The (010) face of CrB-type ScSi was studied in r²SCAN (remark: on (010), next to Sc, at a higher saddle than the lowest, with the bond at 1.28 Å), where its N2 dissociation TS energy (r2SCAN) equals 0.365 eV.
The (111) face of β-MoB was studied in r²SCAN (remark: on (111), next to B and Mo, at a higher saddle than the lowest, with the bond at 1.91 Å), where its N2 dissociation TS energy (r2SCAN) equals 0.80 eV.
The (001) face of orthorhombic Y2Cu5Al5 [Pmmm, No. 47] was studied in r²SCAN (remark: on the YAl side of (001), nearest to Al, at a higher saddle than the lowest, with the bond at 1.84 Å), where its N2 dissociation TS energy (r2SCAN) equals 0.336 eV.
The (113) surface of Ti2GaGe3 [Amm2] was studied in r²SCAN (remark: on the second side of (113), next to Ge and Ti, at a higher saddle than the lowest, with the bond at 1.95 Å), where its N2 dissociation TS energy (r2SCAN) equals 1.143 eV.